First-principles data

Crystal; Symmetry; Case; Method; Remark; Result
CsKMgS₂; P4̄m2; -; DFT (PBEsol); without LO-TO splitting; maximum zone-center phonon frequency (no LO-TO splitting) 272 cm-1
PtNiSi₂; Pmn2₁; +1.5% strain along the [010] axis, no transverse cell relaxation; DFT (r2SCAN); -; D(E) averaged from about 0.2 eV below to about 0.2 eV above E_F 0.258 states/eV per atom
PdMnS2; Pmm2; -; DFT (PBEsol); not the ground state; "D(E) averaged from about 0.2 eV below to about 0.2 eV above E_F 0.507 states/eV per atom; spin polarisation in the vicinity of the Fermi level -44.03 %; largest local magnetic moment (spin contribution) 3.533 μ_B"
PdNi₇Ge₄Si₄; Pm; uniaxially strained by -0.8% along [001]; PET-MAD-S 1.6 (machine-learned potential); -; "strain energy 0.284 meV per atom; σ (uniaxial, tension positive) -0.903 GPa"